{"compound": "wurtzite AlN with 4.17% B on the cation sublattice", "system": "film orientation (0001), +2% biaxial strain, Al₄₆B₂N₄₈ simulation cell, one quasi-random structure", "method": "r2SCAN", "remark": "the same calculation in r2SCAN+rVV10 missed its lab check", "ε∞ perpendicular to c": 4.28, "ε∞,∥": 4.42}
{"compound": "m-hafnium dioxide", "system": "Oᵢ-Oᵢ associate, charge +1, spin 1/2, about C1 symmetry, nucleus: O with 1 O at 1.37 Å and 3 Hf at 2.21 to 2.82 Å, part of the defect and with the most spin", "method": "HSE06", "remark": "the sign means little, as η is near 1", "e²qQ/h for ¹⁷O [MHz]": 14.3, "asymmetry parameter η": 0.93}
{"compound": "glassy In₂O₃", "system": "In atom (bonded to 5 O; 2.79 Å from the defect) at interstitial H (charge -1; as H on metal; nearest metals In at 1.8 Å, In at 2.2 Å, In at 2.8 Å, In at 3.4 Å and In at 3.5 Å)", "method": "r2SCAN", "remark": "such values missed their lab check, which had only other elements; a learned potential made the glass; usually not the lowest form at this charge", "¹¹⁵In nuclear quadrupole coupling constant (C_Q) [MHz]": 149, "electric field gradient asymmetry parameter": 0.78}
{"compound": "ligand loss from Al(N(CH₃)₂)2Cl* to give Al(N(CH₃)₂)Cl* and N(CH₃)₂* on aluminum/nickel-terminated NiAl(110)", "method": "r²SCAN+rVV10//rev-vdW-DF2", "remark": "this method puts whole depositions too far uphill", "reaction energy with each species adsorbed separately [eV]": 0.58}
{"compound": "the Σ67 (337)[1-10] symmetric tilt grain boundary in diamond-cubic C", "method": "PBEsol", "remark": "not checked against measurements; a lower structure may exist", "work of separation into two free surfaces [J m⁻²]": 7.17}
{"compound": "amorphous multicomponent oxide with In, Ga and Zn cations in a mole ratio of 5:1:3", "system": "Zn atom (bonded to 4 O; 2.82 Å from the defect) at interstitial H (charge -1; as H on metal; nearest metals In at 2.0 Å, In at 2.0 Å, Zn at 2.4 Å, Zn at 2.8 Å and In at 3.6 Å)", "method": "r2SCAN", "remark": "such values missed their lab check; a learned potential made the glass; usually not the lowest form at this charge", "⁶⁷Zn C_Q [MHz]": 20.4, "electric field gradient asymmetry parameter": 0.52}
{"compound": "low-density amorphous InGaZnO₄ (5.53 g/cm³)", "system": "In atom (bonded to 5 O at 2.00 to 2.61 Å), pristine structure from quench run 3", "method": "LAK on r²SCAN geometries", "remark": "such values missed their lab check, which had only other elements; a learned potential made the glass; the sign means little, as η is near 1", "¹¹⁵In nuclear quadrupole coupling constant (C_Q) [MHz]": 368}
{"compound": "the gas-phase dissociation CHBrI2 → CBrI2 + H", "method": "PBE0-D3(BJ)//ωB97X-D3(BJ)", "remark": "not checked against measurements", "dissociation energy at 0 K [eV]": 3.72}
{"compound": "a-GaZnO (Ga:Zn = 1:5)", "system": "metal with a share of the trapped electrons at interstitial H (charge -1; with two electrons trapped on metals)", "method": "HSE06 ΔSCF on r²SCAN geometries", "remark": "not checked against measurements; a learned potential made the glass; some sites may ionize in a larger cell; most sites include a lasting rearrangement of the glass; most sites are probably less stable than at charge +1", "1σ spread of the Zn 2p core-level binding-energy shift over 12 sites where that atom is Zn [eV]": 0.34}
{"compound": "wurtzite BeO", "space_group": "P63mc", "system": "C on Be's site", "method": "r²SCAN with HSE06 band edges", "remark": "an unsure finite-size correction; the host's gap may be too narrow", "charge-state transition level (2-/3-) referenced to the VBM [eV]": 7.16, "charge-state transition level (2-/3-) under the CBM [eV]": 2.41, "charge-state transition level (3-/4-) referenced to the VBM [eV]": 8.01, "charge-state transition level (3-/4-) under the CBM [eV]": 1.55}
{"compound": "wurtzite BeO with 33.3% Zn on the cation sublattice", "system": "stress-free, Be₃₂Zn₁₆O₄₈ SQS supercell, one configuration, monodomain", "method": "LDA", "remark": "not checked against measurements", "e33 [C/m2]": 0.76, "e31 [C/m2]": -0.44, "e15 [C/m2]": -0.28, "clamped-film piezoelectric coefficient e31,f [C/m2]": -0.68}
{"compound": "GeAsSe", "space_group": "Pnna", "system": "interstitial Ru", "method": "DD-RSH-CAM", "remark": "a lower state may be missing; less sure for a partly filled d or f shell; a charge may not be stable; this method missed its lab check", "charge-state transition level (3+/2+) referenced to the VBM [eV]": 0.02, "charge-state transition level (3+/2+) under the CBM [eV]": 2.46, "charge-state transition level (2-/3-) referenced to the VBM [eV]": 2.44, "charge-state transition level (2-/3-) under the CBM [eV]": 0.04}
{"compound": "hydroxylated monoclinic ZrO2(-111), with 4.5 bridging OH per nm²", "system": "reaction O-H* + MoO2Cl2 → O-MoO2Cl* + HCl at a full inhibitor layer of bis(dimethylamino)dimethylsilane (bound by SiMe2(NMe2)2 + H* → SiC4H12N* + C2H7N; 2.3 per nm²), less one molecule per cell,, 1.33 nm² cell, gas at 10 Pa", "method": "transition-state theory on r²SCAN+rVV10", "remark": "not checked against measurements; with estimated vibrations", "Arrhenius activation energy for product desorption into the gas phase at 400 °C [eV]": 0.36, "log10 of the prefactor of desorption of the gaseous product in s⁻¹ at 400 °C": 15.2, "log10 k in s⁻¹ for the product desorption step at 400 °C": 12.5}
{"compound": "near-interface oxygen vacancy in a-Al₂O₃/a-SiO₂", "system": "a-Al₂O₃ side, 4.4 Å from interface 1, site with 3 Al nearest neighbors", "method": "HSE06", "remark": "one site in one model; includes a wider rearrangement of the stack; this method missed its lab check", "spacing of the (q/q−1) and (q+1/q) charge transition levels, U_eff = ε(q/q−1) − ε(q+1/q), at q = 0 [eV]": 2.02}
{"compound": "gas-phase formation of Cl⁻ and CHI₂ from the loosely held adduct CHClI₂⁻", "method": "ωB97M-V//ωB97X-D3(BJ)", "remark": "not checked against measurements", "0 K dissociation energy [eV]": 1.07}
{"compound": "amorphous SiOCN with 11 at.% H (Si₄₀O₄₀N₁₈C₁₀H₁₄ model)", "system": "reaction Si-O + NH3 → Si-NH2 + H-O of one molecule with one Si-O bond, at a single typical bond 1.63 Å long, where the attacked Si has 1 Si–O, 2 Si–N and 1 Si–C bonds and the leaving O has 2 O–Si bonds 114° apart", "method": "r²SCAN on r²SCAN+rVV10 geometries", "remark": "barely checked against measurements; the glass is a bond-switching model; probably about 0.2 eV too low, to judge by coupled cluster on molecules", "ETS (vs. free gas + empty glass) [eV]": 2.40, "activation energy relative to the molecule's lowest-energy state next to the bond [eV]": 2.91}
{"compound": "Ruddlesden-Popper phase Sr₃Ti₂O₇", "system": "(001) film clamped to the lattice of LaNiO3, space group Ccce, the ideal Ruddlesden-Popper cell's axes a ≤ b", "method": "PBEsol on r²SCAN+rVV10 geometries", "remark": "not checked against measurements", "⟨Z*aa⟩ of O [e]": -3.13, "mean O BEC along b [e]": -3.13, "mean oxygen Born dynamical charge along c [e]": -2.74}
{"compound": "O at the Rh(111)‖3C-SiC(111) coincidence interface, SiC being Si-terminated", "system": "Γ = 1/0.75 atoms/nm², 4:3 interface supercell, twisted by 30°, SiC lattice strained 0.7% and 0.7%", "method": "r2SCAN", "remark": "not checked against measurements; an idealized interface, with no sites tried inside the SiC; the conductor would break within itself first; includes a transfer of charge that parted faces wouldn't have", "free-surface segregation energy from an interstitial site in bulk Rh (negative if bound), solute on the SiC fracture surface [eV]": -4.80}
{"compound": "isolated neutral Ne–La diatomic system", "system": "lowest state found, E(AB) − E(A) − E(B)", "method": "scalar-relativistic LDA", "remark": "not checked against measurements", "potential energy of interaction with the atoms 0.2 Å apart [eV]": 9885.1, "potential energy of interaction with the atoms 0.25 Å apart [eV]": 6075.1, "potential energy of interaction with the atoms 0.3 Å apart [eV]": 4023.1, "potential energy of interaction with the atoms 0.35 Å apart [eV]": 2783.9, "potential energy of interaction with the atoms 0.4 Å apart [eV]": 1961.1, "potential energy of interaction with the atoms 0.45 Å apart [eV]": 1410.7}
{"compound": "gaseous i-Si4H10", "system": "name: isotetrasilane", "method": "ωB97M-V without VV10//ωB97X-D3(BJ)", "remark": "not checked against measurements", "electronic contribution to the mean static polarizability [Å³]": 18.4}
{"compound": "an adlayer of atomic O on Si-terminated C49-TiSi2(021) (axes a < c < b)", "system": "1.36 nm² cell", "method": "r²SCAN+rVV10//rev-vdW-DF2", "remark": "not checked against measurements; lies above a mixture of thinner and denser layers in rev-vdW-DF2", "average formation energy per adsorbate with respect to O₂ gas, 5.9 adsorbates/nm² [eV]": -3.79, "average formation energy per adsorbate with respect to O₂ gas, 7.4 adsorbates/nm² [eV]": -3.74}
{"compound": "hydroxylated bixbyite Y₂O₃(111) slab with 3.1 OH_br per nm² plus 1.0 adsorbed HF per nm²", "system": "removal of one surface atom as H2O(g), in-plane supercell area: 1.94 nm2", "method": "RPBE//r²SCAN+rVV10", "remark": "not checked against measurements; an upper bound", "energy required for removal at the least strongly held site found, any ligands being taken from the surface [eV]": 0.79}
{"compound": "bare TiN(100)", "system": "Al atom (bonded to 3 C, and to N of the surface) of intact adsorbed AlMe3, coverage 0.86 per nm²", "method": "PBEsol ΔSCF on r²SCAN+rVV10 geometries", "remark": "its lab check passed, but had no case like this; its calibration, in a metal, may not carry over", "Al 2p3/2 binding energy (referenced to the Fermi level, calibrated to one measured line) [eV]": 73.25}
{"compound": "isolated neutral Tc–Bi diatomic system", "system": "lowest state found, E(AB) − E(A) − E(B)", "method": "scalar-relativistic CCSD(T)", "remark": "not checked against measurements; lacks spin-orbit coupling, which matters here; less sure, as one determinant describes the pair poorly", "potential energy of interaction with the atoms 1.6 Å apart [eV]": 26.02}
{"compound": "Si(100)-2×1:H, with a single H on every dimer atom", "system": "tetrakis(ethylmethylamido)hafnium adsorbed, 1.18 nm² periodic slab model", "method": "HSE06-D3(BJ)//r²SCAN+rVV10", "remark": "not checked against measurements", "energy change on adsorption of the intact molecule (negative if bound) [eV]": -0.95}
{"compound": "CH₃C(O)CHCHCHC* dissociation to CH₂C(O)CHCHCHC* + H* at the (211) surface of rhodium", "method": "harmonic transition-state theory on RPBE//rev-vdW-DF2", "log10 of the rate constant of the forward reaction in s⁻¹ at 200 °C": 1.9, "log10 of the rate constant of the forward reaction in s⁻¹ at 300 °C": 3.8, "log10 of the rate constant of the forward reaction in s⁻¹ at 400 °C": 5.1, "log10 of the reverse rate constant in s⁻¹ at 300 °C, per site at unit coverages": 6.1}
{"compound": "gaseous GeFI2⁻", "system": "singlet, anion of: fluorodiiodogermyl radical", "method": "ωB97X-D3(BJ)", "zero-point energy [eV]": 0.084}
{"compound": "Si–Si acid hydrolysis of SiH(SiH₃)₂-SiH₃ (silicon cluster model, aqueous, with H₃O⁺)", "system": "direct mechanism with no adduct intermediate, 3 additional explicit waters, etchant concentration 1 mol/L", "method": "ωB97M-V/SMD//B3LYP-D4", "remark": "this method missed its lab check; the change with temperature is unreliable; probably too high, as the hydronium must stay beside the bond", "maximum Gibbs energy rise from the reactants or any minimum to a later transition state at 80 °C [kJ mol⁻¹]": 201.5, "lg(k/s⁻¹) per bond from Eyring theory at 80 °C and c(etchant) = 1 mol/L": -16.9, "maximum Gibbs energy rise from the reactants or any minimum to a later transition state at 160 °C [kJ mol⁻¹]": 217.4, "lg(k/s⁻¹) per bond from Eyring theory at 160 °C and c(etchant) = 1 mol/L": -13.3}
{"compound": "amorphous multicomponent oxide with In, Ga and Zn cations in a mole ratio of 2:1:2", "system": "O atom (bonded to 1 In, 2 Ga and 1 Zn; 3.90 Å from the defect) at an O vacancy (charge +2; the missing O was bonded to 2 In, 1 Ga and 1 Zn; nearest metals Zn at 2.0 Å, Ga at 2.4 Å, In at 2.4 Å, In at 2.4 Å and Zn at 3.2 Å)", "method": "r2SCAN", "remark": "not checked against measurements; a learned potential made the glass; includes a lasting rearrangement of the glass; without the cell's charged background, about 0.2 eV higher per unit of positive charge; with the core hole its sign may differ", "initial-state O 1s core-level binding energy shift relative to the O average in the defect-free film [eV]": -0.22, "O 1s binding energy shift without final-state effects, relative to the same atom in the absence of the defect [eV]": -0.41}
{"compound": "a-SiO₂ surface, OH coverage 4.1 nm⁻²", "system": "etch step (*O)3SiF + H(g) → (*O)2SiF• + *OH (H• breaking the Si-O back bond, from the O side), site with one Si atom initially bonded to one F (1.58 Å) and three O (1.60, 1.61, 1.63 Å), 1.45 nm² surface cell", "method": "r²SCAN+rVV10", "remark": "one patch of a glass that a learned potential made; one site of one small amorphous model; the reference surface relaxed to a lower form; the surface is metastable, as it has a lower form", "zero-point energy contribution to the activation energy from the adsorbed state [eV]": -0.01, "zero-point correction to the apparent activation barrier, measured from the separated reactants [eV]": 0.03, "ΔZPE_ads (before reaction) [eV]": 0.05, "ZPE(product) − ZPE(separated reactants) [eV]": 0.24}
{"compound": "clean Ru(0001) vs. amorphous SiO₂ with 4.1 OH/nm²", "system": "initial uptake of (1,3-cyclohexadiene)(p-cymene)ruthenium with no inhibitor, precursor partial pressure 10 Pa", "method": "transition-state theory on r²SCAN+rVV10 (no better than guessing on published processes)", "remark": "this method missed its lab check on sticking probabilities; first steps on ideal surfaces, not a film's selectivity; one patch of a glass that a learned potential made; the limits are for a further step that takes 1 s or no time; the slab has a lower form; this approach missed its lab check on selectivity; uptake on Ru(0001) may be too high; uptake on SiO2 may be too low", "lower bound on log10 of the ratio of uptake rates, Ru(0001) to SiO₂, at 150 °C": 1.3, "lower bound on log10 of the ratio of uptake rates, Ru(0001) to SiO₂, at 250 °C": 2.3, "lower bound on log10 of the ratio of uptake rates, Ru(0001) to SiO₂, at 350 °C": 3.1, "upper bound on log10 of the uptake-rate ratio, Ru(0001) to SiO₂, at 150 °C": 7.1, "upper bound on log10 of the uptake-rate ratio, Ru(0001) to SiO₂, at 250 °C": 9.6, "upper bound on log10 of the uptake-rate ratio, Ru(0001) to SiO₂, at 350 °C": 11.3}
{"compound": "single H atom inserted into amorphous Ru₅₀Ta₅₀", "system": "energetically most favourable site in one cell, with tantalum neighbours 1.96, 1.96, 1.98 and 1.98 Å away, ZPVE omitted", "method": "r2SCAN", "remark": "this method missed its lab check on diffusion barriers; a learned potential made the glass", "solution energy per atom at the energetically most favourable site, relative to H₂(g) [eV]": -0.31}